Calculations on SrCu3Zn2 (Cmcm) with r²SCAN yield a C11 of 107 GPa, a C12 of 45.1 GPa, a C13 of 43.3 GPa, a C22 of 113 GPa, a C23 of 69.2 GPa and a C33 of 116 GPa.
Calculations on KLuS2 (R-3m) with r²SCAN yield a C11 of 105 GPa, a C12 of 26.1 GPa, a C13 of 26.0 GPa, a C33 of 85.7 GPa, a C44 of 31.3 GPa and a C14 of 10.3 GPa.